Computed values

orthorhombic CdMg2O4Pb [Pmm2] by MS0 -> electron effective mass 0.48 m_e
orthorhombic Ga2InMg3Pd2Ru [Amm2] by r²SCAN+rVV10+SOC -> formation energy -0.43 eV/atom
CoAg2AuIn2 [P-4m2] by DFT (PBEsol) -> volume 18.0 Å³/atom
trigonal AsB2P [P3m1], -1.2% (0001) biaxial strain by DFT (PBEsol) -> theoretical band gap 0.72 eV
orthorhombic CoMgSn2 [Cmcm] by DFT (PBEsol) -> density of states within about 0.2 eV of the Fermi level 0.397 states/eV per atom
La2Zr2O7 [Fd-3m], +2.4% biaxial strain in the (111) plane, other dimensions held by r2SCAN meta-GGA (remark: doubtful) -> electron effective mass 1.09 m_e
tetragonal Ca2FNiO3 [P4/nmm], constrained to the Sr2NiO3F lattice by HSE06 hybrid DFT -> magnetic moment 0.14 μB/atom
orthorhombic Cs2Li2Se4Zr [C222] by DFT (PBEsol) -> lowest optical phonon at the zone centre (negative if imaginary) 27.35 cm⁻¹
tetragonal Ca4CuO5 [I4/m], constrained to the Ca4AgO5 lattice by DFT (PBEsol) -> density of states within about 0.2 eV of the Fermi level 0.354 states/eV per atom, spin polarisation near the Fermi level -82.05 %, largest spin moment on one atom 0.529 μB
orthorhombic CClN [Pmmn], constrained to the CBrN lattice by HLE17 (remark: doubtful) -> hole mass (harmonic mean over directions) 5.334 m_e
tetragonal As3Ti2Y [I4/mmm], constrained to the YSc2As3 lattice by r2SCAN meta-GGA -> mean distance to the nearest neighbour 2.665 Å, mean distance from the Ti site to its 6 nearest neighbours 2.783 Å
trigonal AgScSe2 [P3m1] by GW (G₀W₀@r²SCAN) -> theoretical smallest direct gap 2.619 eV
rhombohedral AuPd4 [R-3m] by vdW-DF3-opt2 (remark: doubtful: it includes the strain energy of another functional's geometry) -> formation energy -0.01 eV/atom
Pb4ZnSe3Te2 [R-3m] by GFN1-xTB (tight binding) -> lowest optical phonon at the zone centre (negative if imaginary) -27.21 cm⁻¹
hanawaltite (Cl2Hg7O3), -2% (001) biaxial strain by DFT-LDA (remark: doubtful: it relaxed to a cell whose proportions differ from the given one's by over 8%) -> energy relative to the unstrained cell 3.573 meV/atom, mean in-plane stress, positive in tension -1.261 GPa
hexagonal Al2IrMg4Pt [P-6m2] by DFT-LDA (remark: doubtful: it includes the strain energy of another functional's geometry) -> formation energy -0.62 eV/atom